First-principles data

Task: estimate the rev-vdW-DF2 result for MgCp2 adsorbed on bare CoSi2(111), ending in a Si-Co-Si trilayer (non-dissociative adsorption, θ = 0.91 nm⁻²) (remark: partly dissociated, with a bond stretched by over 18%).
Answer: minimum Mg-Co distance between adsorbate Mg and surface Co 2.52 Å